| Compound | Symmetry | System | experimental value | Method | Remark | Result |
|---|---|---|---|---|---|---|
| hexagonal scandium zinc nitride Sc3ZnN2 | P63/mmc | In atom occupying a Zn lattice site (In_Zn), substituted fraction x = 1/8 | - | r2SCAN+SOC | doubtful: it includes the strain energy of another functional's geometry | substitution energy -0.94 eV |
| tetragonal Pt12AgZn3 intermetallic | P4/mmm | neutral missing Pt atom (v_Pt) (site 3 of 5), 32-site supercell | - | TM | - | density of states within about 0.4 eV of the Fermi level 0.774 states/eV per atom |
| (110)-oriented tetragonal scandium hafnium nitride ScHfN2 surface | P4/mmm | 11.2 Å thick | - | r2SCAN+D3(BJ)+SOC | doubtful: it includes the strain energy of another functional's geometry | surface energy 2.03 J/m² |
| rhombohedral NiTeS2 | R-3m | - | - | HSE06 | - | density of states within about 0.4 eV of the Fermi level 0.596 states/eV per atom |
| tetragonal strontium iron phosphide SrFe2P4 | I4/mmm | Zn atom occupying a Fe lattice site (Zn_Fe), substituted fraction x = 1/8 | - | PBEsol+DMFT | - | largest lasting moment of a d shell in the paramagnet 0.570 μB; largest instantaneous moment of a d shell 1.730 μB |
| tetragonal potassium titanium niobium oxide K2TiNbO6 | P4mm | neutral missing O atom (v_O) (site 4 of 4), supercell size: 30 atoms, reference: pure elements | - | HSE06 | doubtful: it includes the strain energy of another functional's geometry | formation energy -1.67 eV |
| orthorhombic ordered In0.5Al0.5S | Pnma | - | - | r2SCAN+rVV10 | - | formation energy -0.94 eV per atom |
| enargite-type Cu3SbS4 | - | Hf atom occupying a Sb lattice site (Hf_Sb), substituted fraction x = 1/4 | - | r²SCAN | - | lattice constant a 7.535 Å; lattice constant b 6.533 Å; lattice constant c 6.273 Å; mean distance from the doped site to its 4 nearest neighbours 2.410 Å; change in volume per atom -0.265 % |
| orthorhombic Mg2GeO4 (magnesium orthogermanate) | Fddd | neutral missing O atom (v_O), 28-site supercell | - | r²SCAN | - | largest shift of a host atom 0.333 Å |
| orthorhombic ordered ZrS0.5Se1.5 | Pmn21 | nanosheet, 2L | - | r2SCAN+rVV10 | - | cleavage energy 0.29 J/m² |
| SiSbTe3 | R-3 | sheet, 2 layers | - | HSE12s | - | ionization energy 5.13 eV |
| tetragonal TiGeO4 | I41md | - | - | r²SCAN | - | lattice constant a 6.351 Å; lattice constant c 5.877 Å |
| InSiTe3 | - | neutral missing In atom (v_In) in a sheet, supercell size: 30 atoms, reference: pure elements | - | r²SCAN | doubtful | formation energy 3.35 eV |
| (11-20)-oriented hexagonal barium cerium nitride BaCeN2 surface | P63/mmc | 7.3 Å thick | - | HSE06 | - | surface energy 0.62 J/m² |
| L12 TiPd3 | Pm-3m | Pt atom occupying a Pd lattice site (Pt_Pd), x_Pt = 4.17% | - | r²SCAN | - | density of states within about 0.4 eV of the Fermi level 0.775 states/eV per atom |
| Au2Cu3 intermetallic | - | (001)-oriented film, thickness: approx. 15 Å | - | PBEsol | - | work function 4.97 eV |
| monoclinic sodium palladium zinc oxide Na2PdZnO4 | P2/m | - | - | PBEsol | - | theoretical band gap 0.24 eV |
| orthorhombic calcium copper oxide CaCu2O3 | Pmmn | Pb atom occupying a Cu lattice site (Pb_Cu), substituted fraction x = 1/16 | - | r2SCAN+SOC | doubtful: it includes the strain energy of another functional's geometry | substitution energy 0.65 eV |
| LiYbS2 | R-3m | Te substituting for S, 1 in 14 | - | HSE06 | doubtful: it includes the strain energy of another functional's geometry | substitution energy 0.81 eV |
| orthorhombic Ti4NiAl7 intermetallic | Immm | neutral missing Al atom (v_Al) (next to 6 Al, 2 Ni and 4 Ti), 36-site supercell | - | r²SCAN | - | density of states within about 0.4 eV of the Fermi level 0.598 states/eV per atom |
| HfTaSe | P4/nmm | neutral Se interstitial, 24-atom cell | - | HSE06+D3(BJ) | - | density of states within about 0.4 eV of the Fermi level 0.230 states/eV per atom |
| triclinic MgGeF4 | P1 | nanosheet, 2L | - | rVV10 | - | electron effective mass 1.64 electron masses |
| monoclinic cesium palladium bromide CsPdBr3 | C2/c | - | - | PET-OMAD-S (machine-learned potential) | without LO-TO splitting | highest zone-center phonon 260 cm⁻¹ |
| (11-20)-oriented trigonal rubidium magnesium iron hydride Rb2MgFeH6 surface | P-3m1 | 6.0 Å thick | - | LAK | - | ionization energy 2.50 eV |
| B2 IrAl | Pm-3m | Pd substituting for Ir, 1 in 16 | - | optB88-vdW | - | substitution energy 0.45 eV |
| WMoRu4Ir2 | Amm2 | neutral Ru-on-Ir antisite, 32-atom cell | - | rev-vdW-DF2 | - | density of states within about 0.4 eV of the Fermi level 0.741 states/eV per atom |
| ZrPdAg | I4mm | (110) surface, 4.9 Å film | - | r²SCAN | - | mean distance to the nearest neighbour 2.673 Å; distance between the film's outermost nuclei 2.604 Å; shortest distance between two atoms 2.601 Å |
| orthorhombic Ga3Al4N3As4 | Imm2 | Si atom occupying an As lattice site (Si_As) (site 2 of 4), x_Si = 25% | - | r²SCAN | doubtful | density of states within about 0.4 eV of the Fermi level 0.143 states/eV per atom |
| tetragonal La5YAg4 intermetallic | P4/mmm | - | - | OFR2 | - | density of states within about 0.2 eV of the Fermi level 1.150 states/eV per atom |
| tetragonal gadolinium copper oxide GdCu2O4 | I41/a | - | - | r²SCAN | - | density of states within about 0.4 eV of the Fermi level 0.232 states/eV per atom; spin polarisation near the Fermi level 86.50 %; largest spin moment on one atom 6.768 μB |
| Ir2ZnGa | P4/mmm | neutral O interstitial, 32-atom cell, from the pure elements | - | GAM | doubtful: it includes the strain energy of another functional's geometry | formation energy 3.56 eV |
| orthorhombic ZnO (zinc oxide) | Pnma | (001) surface, 13.0 Å thick | bulk ZnO (wurtzite, P63mc): band gap 3.37 eV | HSE06 | - | theoretical band gap 2.50 eV |